Simulation summary

At the PET-OMat-S (machine-learned potential) level, the (110) surface of Sr2SeS (space group P4/mmm) (9.3 Å film) shows a surface energy of 0.35 J/m².
Experimentally, AlSb (zincblende, F-43m) has an electron affinity of 3.65 eV. According to HSE06@PBE, the (112̄0) surface of wurtzite AlSb (space group P6₃mc) (6.5-Å-thick slab) has an electron affinity of 4.22 eV.